Calculated properties

Calculations on tetragonal CaLi2GeO4 (space group I-42m) (-1.5% biaxial strain in the (001) plane) with PBEsol (remark: doubtful) yield a harmonic average of the effective mass of holes over crystal directions of 3.323 mₑ. Calculations on tetragonal strontium aluminum titanium oxide (SrAl2TiO6) (space group I-42m) with PBE+U yield a harmonic average of the effective mass of holes over crystal directions of 1.040 mₑ. Calculations on monoclinic Al2In4P5Sb (space group Cm) with r2SCAN yield a harmonic average of the effective mass of holes over crystal directions of 0.208 mₑ. Calculations on trigonal scandium indium aluminum nitride (ScInAlN3) (space group P3m1) (-0.75% uniaxial strain along [11-20]) with PBEsol yield a harmonic average of the effective mass of holes over crystal directions of 0.667 mₑ, an E_strained − E_unstrained of 0.638 meV atom⁻¹ and a uniaxial stress (tension positive) of -2.533 GPa. With LDA, we obtain for monoclinic ordered SnSe1.25S0.75 (space group Cm) (+4.5% uniaxial strain along [001], other dimensions held) a harmonic average of the effective mass of holes over crystal directions of 0.894 mₑ. Calculations on Mo2SSe3 (space group Pmn21) (-2.4% biaxial strain in the (001) plane, other dimensions held) with rev-vdW-DF2 yield a harmonic average of the effective mass of holes over crystal directions of 1.117 mₑ, an E_strained − E_unstrained of 17.87 meV atom⁻¹ and a mean in-plane normal stress in the tension-positive convention of -6.106 GPa. With r2SCAN, we obtain for monoclinic ordered Mg0.2Zn0.8O (space group C2/m) (-1.5% biaxial strain in the (001) plane, other dimensions held) (remark: doubtful) a harmonic average of the effective mass of holes over crystal directions of 0.877 mₑ. Calculations on rhombohedral LiHNb2O6 (space group R3) (at 3 GPa) with WC yield a harmonic average of the effective mass of holes over crystal directions of 1.642 mₑ. Calculations on rhombohedral yttrium indium oxide (YInO3) (space group R32) with PBE (remark: doubtful) yield a harmonic average of the effective mass of holes over crystal directions of 1.903 mₑ. Calculations on orthorhombic ordered SrHf0.5Zr0.5O3 (space group Pmm2) (on the lattice of Sr2HfTiO6) with PBEsol (remark: doubtful) yield a harmonic average of the effective mass of holes over crystal directions of 1.255 mₑ. With PBEsol, we obtain for tetragonal sodium bismuth telluride (NaBiTe2) (space group I41/amd) (remark: doubtful) a harmonic average of the effective mass of holes over crystal directions of 0.666 mₑ. With r2SCAN, we obtain for rhombohedral TlGeI3 (space group R3m) a harmonic average of the effective mass of holes over crystal directions of 0.192 mₑ.